Calculated properties

thermal ALD of PtSi on Si-terminated PtSi(011) (axes b < a < c) from Pt(MeCp)(CH3)3, then SiH3CH3, doses: 10 Pa for 2 s then 100 Pa for 10 s, with 5 s purges by a mean-field microkinetic model on RPBE//rev-vdW-DF2 (worse than guessing on published processes) (remark: this model missed its lab check; growth from the precursor alone may be false; the model has no sink for the precursor's carbon, so any that stays limits growth; saturation is unsure, as dense layers rebuild the surface; no growth of PtSi, with solid C favoured; that may be false, as this functional puts deposition too far uphill) => net Pt growth per cycle (300 °C) 0.00 atoms/nm², net Si growth per cycle (300 °C) 0.00 atoms/nm²